DFT (r2SCAN) gives palladium at the coincidence-lattice interface of ruthenium (0001) with the nitrogen-terminated (111) face of TiN (most stable site, one solute atom per 1.01 nm², matched at 16:13 surface cells, rotated by 13.9°, TiN strained by 0.3% and 0.3%) (remark: an idealized interface, with no sites tried inside the TiN) a solute-to-nearest-N distance for the Pd solute of 2.36 angstrom, a solute-to-nearest-Ru distance for the Pd solute of 2.62 angstrom, a solute-to-nearest-Ti distance for the Pd solute of 2.98 angstrom, a Pd solute charge from Bader analysis of -0.01 e, a local magnetic moment of the Pd solute from Hirshfeld analysis of 0.00 μ_B and a V_Vor(Pd solute) of 13.3 Å^3.